With LAK ΔSCF on r²SCAN geometries, we obtain for an O atom (neighbours Ga at 1.84 Å (which has 4 O), In at 2.08 Å (5 O), In at 2.18 Å (5 O)) in amorphous InGaZnO4 of low density (5.24 g/cm³) (defect-free, quenched sample 6) (remark: not checked against measurements; a learned potential made the glass) an O 1s core-level shift (CLS) from the mean O binding energy in the pristine film of 0.43 eV.
With RPBE, we obtain for Mn at the Σ5 (310)[001] symmetric tilt grain boundary in fcc Rh (one solute atom per 0.91 nm²) (remark: the same calculation in r2SCAN missed its lab check) a min E_seg vs. substitutional solute in bulk Rh (E_seg < 0: segregation favored) of -0.05 eV.
Calculations on the gas-phase dissociative electron attachment e⁻ + PdH(acac) → PdH⁻ + acac (acac: acetylacetonato) with PBE0-D3(BJ)//ωB97X-D3(BJ) (remark: not checked against measurements) yield a 0 K thermochemical limit for the reaction of 1.34 eV.
With optB88-vdW//r²SCAN+rVV10, we obtain for the reaction MoOCl4 → MoOCl3* + Cl* at a full inhibitor layer of butylphosphonic acid (bound by BuPO3H2 → PC4H10O3* + ½ H2; 5.6 per nm²), less one molecule per cell, on bare TiN(100) (1.78 nm² cell) (remark: not checked against measurements; a product has no bond to the surface, and might desorb) a ΔEr for forming the adsorbed products from the non-interacting reactants of -1.96 eV.
Calculations on hydroxylated monoclinic HfO2(-111), with 2.3 terminal OH and 2.3 bridging OH per nm², after replacing 4.6 OH per nm² by F (in-plane supercell area: 1.31 nm2) with r²SCAN+rVV10 yield a mean Bader charge of added F bonded to 2 Hf of -0.77 e and a mean F-Hf bond distance for added F coordinated to 2 Hf of 2.136 Å.
Calculations on zirconium copper silicide (ZrCuSi2) (P4/nmm) (r2SCAN-relaxed structure) with r²SCAN with spin–orbit coupling + Boltzmann transport with a constant relaxation time (remark: the same calculation in r2SCAN missed its lab check on Hall coefficients for a constant mean free path) yield an ordinary Hall coefficient for B ∥ a and ωcτ ≪ 1 at 295 K (RH < 0 for electrons) of 4.89 ×10⁻¹⁰ m³/C, an ordinary part of the weak-field Hall coefficient at 295 K for H//c (RH < 0 if electron-like) of 0.408 ×10⁻¹⁰ m³/C and an orientation-averaged normal Hall coefficient at 295 K (low field, negative for n-type conduction) of 3.40 ×10⁻¹⁰ m³/C.
Calculations on the gas-phase reaction Al(CH3CH(CH3)O)(CH3)2 + Si(OCH3)(OSiH3)3 → Al(OSi(OSiH3)3)(CH3)2 + CH3CH(CH3)OCH3 (second reactant: a molecular model of a methoxy group; surface modeled: silica) with ωB97M-V//ωB97X-D3(BJ) (remark: not checked against measurements; the new group bends back onto the metal, which a surface may not allow) yield a ΔHr(T = 298 K) of -44.5 kJ/mol, a ΔG_rxn (100 °C, 1 bar) of -27.6 kJ/mol, a ΔG_rxn (200 °C, 1 bar) of -24.7 kJ/mol, a ΔG_rxn (300 °C, 1 bar) of -22.0 kJ/mol and a ΔG_rxn (400 °C, 1 bar) of -19.7 kJ/mol.
With one-shot HSE06 on r²SCAN+rVV10 orbitals and geometries, we obtain for free-standing GeO2(110) (α-PbO2-type parent phase, Pbcn, No. 60, thickness of 5 cation layers) (indexing cell: 4.3 × 5.3 × 4.8 Å, adsorbates: none) (remark: not checked against measurements) a γ_surf (mean of both faces) of 1.30 J/m², an E − E_bulk(rutile, P42/mnm) of 379.4 meV per cation and a bulk energy of the corresponding polymorph with respect to rutile (P42/mnm) of 115 meV per cation.
Calculations on an O atom (bonded to 1 Ga and 2 Zn; 3.31 Å from the defect) at interstitial H (charge -1; as H on metal; nearest metals Ga at 1.6 Å, Zn at 2.1 Å, In at 2.7 Å, Zn at 3.2 Å and Ga at 3.3 Å) in amorphous In-Ga-Zn-O (In:Ga:Zn = 1:3:6) with r2SCAN meta-GGA (remark: not checked against measurements; a learned potential made the glass; usually not the lowest form at this charge; includes a lasting rearrangement of the glass; without the cell's charged background, about 0.2 eV higher per unit of positive charge; with the core hole its sign may differ) yield an O 1s XPS binding energy shift (initial-state approximation) referenced to the mean of all O sites in the defect-free film of -0.39 eV and an initial-state O 1s core-level binding energy shift relative to the same atom in the defect-free structure of -0.12 eV.
With HSE06 on r²SCAN geometries, we obtain for an O atom (bonded to 4 In; 3.80 Å from the defect) at interstitial H (charge +1; as a hydroxyl; nearest metals In at 2.7 Å, In at 2.8 Å, In at 2.8 Å, In at 3.0 Å and In at 3.0 Å) in amorphous In-Ga oxide (In:Ga = 3:1) (remark: such values missed their lab check; a learned potential made the glass; includes a lasting rearrangement of the glass) a ¹⁷O quadrupole coupling constant (C_Q) of -3.01 MHz.
When NiZn (P4/mmm) is measured, a = 2.747, c = 3.178 Å (tetragonally distorted CsCl type). Calculations on tetragonal NiZn with DFT (PBEsol) yield an a of 2.6657 Å and a lattice parameter c of 3.2287 Å.
Calculations on the reaction O-H* + Hf(NMe2)4 → O-Hf(NMe2)3* + HNMe2 (Hf(NMe2)4 = tetrakis(dimethylamido)hafnium) at a full inhibitor layer of butanethiol (bound by BuSH + OH* → C4H9S* + H2O; 2.7 per nm²) on a-TiO2 with an OH site density of 4.1 sites/nm² (1.46 nm² periodic slab model) with r²SCAN+rVV10 (remark: not checked against measurements; a surface atom is drawn up, over an unknown barrier; one patch of a glass that a learned potential made) yield a ΔEr for forming the adsorbed products from the non-interacting reactants of -1.96 eV and an overall energy change of reaction from isolated reactants to isolated products of -1.05 eV.
Calculations on the etch step *Zn + *SH + HBr(g) → *Zn-Br + H2S(g) (HBr turning SH into H2S) on zinc-blende ZnS(110), with one H2S for each top Zn, a third of them split into SH and H (1.22 nm² cell) with ωB97M-V//r²SCAN+rVV10 (remark: not checked against measurements; the reference surface relaxed to a lower form) yield a binding energy of the reactant on the surface before reaction (negative if bound) of -0.28 eV, a ΔEr from isolated reactants to desorbed products of -0.61 eV and a most favorable ΔEr among the sites examined, with reactants and products both at infinite separation of -0.63 eV.
Calculations on the gas-phase dissociative electron attachment e⁻ + TiCl3(OMe) → TiCl3⁻ + OCH3 with B2GP-PLYP-D3(BJ)//ωB97X-D3(BJ) (remark: not checked against measurements) yield a 0 K thermochemical limit for the reaction of 2.29 eV.
Calculations on a C atom (in C4H10Ga; bonded to 3 H and C; C-C 1.53 Å) of reacted GaEt3 (split into C4H10Ga (on Al and O) and C2H5 (on Al)) on clean α-Al2O3(0001) slab (adsorbed at a surface density of 0.73 × 10¹⁴ per cm²) with r²SCAN+rVV10 (remark: other products may be lower) yield a distance from C to its nearest bonded H neighbour of 1.09 Å, a C-H bond length (max) of 1.11 Å and a vertical position with respect to the top non-H surface atom prior to adsorption of 2.5 Å.
Calculations on the Mo adatom on Al-terminated A15 Mo3Al(110) (unreconstructed surface, lowest-energy termination) with RPBE (remark: the same calculation in r2SCAN missed its lab check on pure metals' adatoms; uses lower magnetic states in which it wasn't relaxed; this ideal face wouldn't be stable in equilibrium) yield a migration energy along [001] of 0.90 eV and an Arrhenius activation energy for diffusion (formation + migration) in direction [001], stoichiometric material at 300 °C of 1.80 eV.
Calculations on the reaction MoOF3* + H2 → MoHF3(OH)* on O-MoOF3*-bearing amorphous SiO2 surface with 4.1 OH per nm², made by O-H* + MoOF4 → O-MoOF3* + HF (1.45 nm² supercell, gas pressure 10 Pa) with transition-state theory on ωB97M-V//r²SCAN+rVV10 (remark: not checked against measurements; one patch of a glass that a learned potential made; the slab has a lower form; with estimated vibrations) yield a lg(k/s⁻¹) for the reaction starting from the adsorbed state, 250 °C of -15.0.
With LAK on r²SCAN geometries, we obtain for an O atom (bonded to 3 In; 2.59 Å from the defect) at an O vacancy holding one H (charge +1; as H on metal; the missing O was bonded to 4 In; nearest metals In at 2.0 Å, In at 2.1 Å, In at 2.4 Å, In at 2.4 Å and In at 3.7 Å) in amorphous form of In2O3 (remark: such values missed their lab check; a learned potential made the glass) a ¹⁷O quadrupole coupling constant (C_Q) of 5.27 MHz.
With HSE06 hybrid DFT, we obtain for an N vacancy near the interface of Si4O5N2 on Si(001) (2.1 Å into the amorphous Si4O5N2 from interface 1, at a site bonded to 3 Si) (remark: one site in one model; the defect moves or rebonds away from this site; includes a wider rearrangement of the stack; not converged with the cell's size; this method missed its lab check) a 0/-1 trap level above the silicon valence band edge of 0.96 eV, a separation of the Si conduction-band bottom from the 0/-1 charge-state transition level, E_CBM − ε of 0.17 eV, a thermodynamic transition level ε(0/-1) relative to the valence band maximum of amorphous Si4O5N2 of 3.38 eV and an Ec − E(0/-1), amorphous Si4O5N2 of 2.62 eV.
With rev-vdW-DF2, we obtain for CH3CH2CH3 on Ru(10-11) (remark: this method missed its lab check on binding energies) a harmonic ΔG_ads at 200 °C, 10 Pa of 0.61 eV, a harmonic ΔG_ads at 300 °C, 10 Pa of 0.83 eV and a harmonic ΔG_ads at 400 °C, 10 Pa of 1.05 eV.
Calculations on the reaction Mo(C6H6)2 → C12H11Mo* + H* (by C-H scission) at a full inhibitor layer of acetic acid (bound by AcOH → C2H3O* + O* + ½ H2; 3.9 per nm²), less one molecule per cell, on bare Mo(110) surface (1.54 nm² supercell, gas pressure 10 Pa) with transition-state theory on r²SCAN+rVV10 (remark: not checked against measurements; a spectator ligand has slipped on or left its metal; an unconfirmed saddle; the inhibitors move aside, over an unknown barrier; with estimated vibrations) yield a log10 of the back-reaction rate constant in s⁻¹ at 250 °C of 7.2.
With r²SCAN ΔSCF, we obtain for an O atom (of a hydroxyl; neighbours Ga at 1.85 Å (which has 4 O), Zn at 2.12 Å (5 O); H at 0.968 Å; 0.97 Å from the defect) at interstitial H (charge +1; as a hydroxyl; nearest metals Ga at 2.4 Å, Zn at 2.5 Å, Zn at 2.8 Å, Zn at 2.9 Å and Zn at 2.9 Å) in amorphous In-Ga-Zn-O (In:Ga:Zn = 1:3:2) (remark: a learned potential made the glass; without the cell's charged background, about 0.2 eV higher per unit of positive charge) an O 1s core-level shift (CLS) from the mean O binding energy in the pristine film of 1.59 eV.
With scalar-relativistic LDA, we obtain for an isolated neutral Ne–Ta atom pair (lowest electronic state found, relative to the separated-atom limit) (remark: not checked against measurements) an interaction energy at a separation of 0.25 Å of 6969.0 eV, an interaction energy at a separation of 0.3 Å of 4481.7 eV, an interaction energy at a separation of 0.35 Å of 2968.4 eV, an interaction energy at a separation of 0.4 Å of 2043.4 eV, an interaction energy at a separation of 0.45 Å of 1453.0 eV and an interaction energy at a separation of 0.5 Å of 1055.2 eV.
Calculations on Ni2NbAl (Fm-3m) (r2SCAN structure) with r²SCAN + Boltzmann transport with a constant mean free path (remark: not checked against measurements; the lattice has imaginary phonons at 295 K in one or more functionals) yield a relative resistivity change in a transverse magnetic field (orbital effect, averaged over three axes, B times mean free path of 100 T nm) of 0.63 %, a relative resistivity change in a transverse magnetic field (orbital effect, averaged over three axes, B times mean free path of 1000 T nm) of 36 %, an orbital magnetoresistance with field parallel to current (average of three axes, B times mean free path = 100 T nm) of 0.27 % and an orbital magnetoresistance with field parallel to current (average of three axes, B times mean free path = 1000 T nm) of 5.4 %.
Calculations on the reaction SiH2Cl2(g) → SiHCl2* + H* (dissociative adsorption) at two neighbouring atoms of a step's edge (bare C and bare C) on otherwise H-covered 4H-SiC(0001) with bilayer steps (2.62 nm² cell) with transition-state theory on rev-vdW-DF2//r²SCAN+rVV10 (remark: r2SCAN+rVV10 missed its lab check on barriers; a spin crossing wasn't calculated; its electronic state is in doubt) yield a log10 of the reaction rate per free site in s⁻¹ from the gas at 1 Torr and 1100 °C of 3.0, a log10 of the reaction rate per free site in s⁻¹ from the gas at 1 Torr and 1350 °C of 3.1 and a log10 of the reaction rate per free site in s⁻¹ from the gas at 1 Torr and 1600 °C of 3.1.
Calculations on a C atom (bonded to 3 H and C) of intact adsorbed acetic acid on Si(100)-p(2×2) (clean, buckled dimers) (adsorbed at a surface density of 0.85 × 10¹⁴ per cm²) with r²SCAN on r²SCAN+rVV10 geometries yield a ground-state partial charge on C from Bader analysis of 0.07 e, a Bader charge on C in the core-hole state, including the charge of the hole of -1.11 e and a change in adsorbate Bader electron population from the ground state to the core-hole state (overestimates electron transfer) of 0.29.
With a mean-field microkinetic model on optB88-vdW//rev-vdW-DF2 (worse than guessing on published processes), we obtain for the MoF6/SiH4 thermal ALD process for MoSi2 on Si-terminated hexagonal MoSi2(10-11) (doses: 10 Pa for 2 s then 100 Pa for 10 s, with 5 s purges) (remark: this model missed its lab check; some by-products' volatility is assumed; saturation is unsure, as dense layers rebuild the surface; self-limited growth, off the film's composition) a net Mo GPC at 100 °C of 1.3 atoms/nm² and a net Si GPC at 100 °C of 0.54 atoms/nm².
With detailed balance with unit sticking on r²SCAN+rVV10//rev-vdW-DF2, we obtain for CH3OH adsorbed on Ir(111) (remark: the same calculation in rev-vdW-DF2 missed its lab check on binding energies) a log10 k_des (s⁻¹) at 200 °C of 7.5, a log10 k_des (s⁻¹) at 300 °C of 9.0 and a log10 k_des (s⁻¹) at 400 °C of 10.0.
With RPBE, we obtain for Al at the Ir(111)/TaN(0001) coincidence interface with Ta-terminated WC-type TaN (one solute atom per 1.02 nm², with TaN strained 2.7% and 2.7% to fit a 16:13 surface-cell match at 13.9° rotation) (remark: the same calculation in r2SCAN missed its lab check; an idealized interface, with no sites tried inside the TaN; the conductor would break within itself first) a solute-induced change in the work of separation per solute atom in the Rice-Wang model, solute on the TaN side after fracture (negative = embrittling) of 1.02 eV.
With RPBE//rev-vdW-DF2, we obtain for Nb3Si2 (P4/mbm) a heat of formation of -0.65 eV/atom.
Calculations on an O atom (bonded to 4 In at 2.13 to 2.31 Å) in amorphous oxide of In and Ga in the atomic ratio 2:1 (melt-quench model no. 1, without defects) with HSE06 on r²SCAN geometries (remark: such values missed their lab check; a learned potential made the glass) yield a ¹⁷O quadrupole coupling constant (C_Q) of -2.83 MHz.
With r2SCAN meta-GGA, we obtain for an O atom (of a hydroxyl; neighbours In at 2.18 Å (which has 6 O), In at 2.18 Å (6 O), In at 2.27 Å (6 O); H at 0.980 Å; 0.98 Å from the defect) at interstitial H (charge -1; as a hydroxyl; nearest metals Zn at 2.3 Å, In at 2.5 Å, In at 2.6 Å, In at 2.6 Å and In at 2.8 Å) in amorphous In-Ga-Zn oxide (In:Ga:Zn = 4:1:1) (remark: such values missed their lab check; a learned potential made the glass; it may ionize in a larger cell; metals trap two of the electrons, and in HSE06 such forms are almost never as stable as charge +1) a ¹⁷O quadrupole coupling constant (C_Q) of -6.39 MHz and an asymmetry parameter of the nuclear quadrupole interaction of 0.35.